Simulation summary

W<sub>2</sub>CoPt [I4/mmm], neutral W-on-Pt antisite (W<sub>Pt</sub>), 36-site supercell, all Δμ = 0 relative to the elemental phases by HSE (remark: doubtful: it includes the strain energy of another functional's geometry) → formation energy 2.3 eV
Sr9CaSi6 [C2/m], neutral Sr vacancy (site 1 of 3), 32-atom cell, from the pure elements by r²SCAN (remark: doubtful: it includes the strain energy of another functional's geometry) → formation energy 1.4 eV
SrPt<sub>3</sub> [R-3m], neutral vacant Pt site (Va<sub>Pt</sub>) (site 3 of 3), platinum-rich, 36 atoms/cell by GGA-PBEsol → formation energy 2.0 eV
NbRh<sub>5</sub>Si [P4/mmm], neutral vacant Si site (Va<sub>Si</sub>), 28-site supercell, all Δμ = 0 relative to the elemental phases by GGA-PBEsol → formation energy 4.8 eV
Ga<sub>3</sub>BNP<sub>3</sub> [Amm2], neutral vacant Ga site (Va<sub>Ga</sub>) (next to 1 N), 32-site supercell, all Δμ = 0 relative to the elemental phases by r²SCAN → formation energy 3.7 eV
Ir<sub>3</sub>Al<sub>4</sub> [R-3m], neutral Al-on-Ir antisite (Al<sub>Ir</sub>) (11-fold site), aluminum-rich, 28 atoms/cell by PET-OMat-S (machine-learned potential) → formation energy -0.8 eV
TiNb2Ru6Al3 [I4/mmm], neutral Ru vacancy (next to 4 Al, 2 Nb and 2 Ti), 24-atom cell, from the pure elements by rev-vdW-DF2 (remark: doubtful: it includes the strain energy of another functional's geometry) → formation energy 2.2 eV
YSc<sub>6</sub>GaN<sub>8</sub> [Pmm2], neutral N self-interstitial (N<sub>i</sub>), 32-site supercell, all Δμ = 0 relative to the elemental phases by HSE (remark: doubtful: it includes the strain energy of another functional's geometry) → formation energy 2.4 eV
Ta<sub>3</sub>WSe<sub>8</sub>, neutral vacant Ta site (Va<sub>Ta</sub>) (site 1 of 3) in a sheet, 36-site supercell, all Δμ = 0 relative to the elemental phases by MS-PBEl (remark: doubtful: it includes the strain energy of another functional's geometry) → formation energy 4.9 eV
Ta<sub>4</sub>MoS<sub>3</sub>Se<sub>7</sub> [R3m], neutral vacant S site (Va<sub>S</sub>) (site 3 of 3), 45-site supercell, all Δμ = 0 relative to the elemental phases by PET-OMat-S (machine-learned potential) (remark: doubtful: it includes the strain energy of another functional's geometry) → formation energy 3.4 eV
Ga<sub>2</sub>Al<sub>2</sub>As<sub>3</sub>Sb [Cmm2], neutral vacant As site (Va<sub>As</sub>) (site 1 of 2), 32-site supercell, all Δμ = 0 relative to the elemental phases by PBEsol+D3 (remark: doubtful: it includes the strain energy of another functional's geometry) → formation energy 3.1 eV
Au<sub>12</sub>CuIn<sub>3</sub> [P4/mmm], neutral In-on-Au antisite (In<sub>Au</sub>) (site 1 of 5), 32-site supercell, all Δμ = 0 relative to the elemental phases by r²SCAN (remark: doubtful) → formation energy -0.3 eV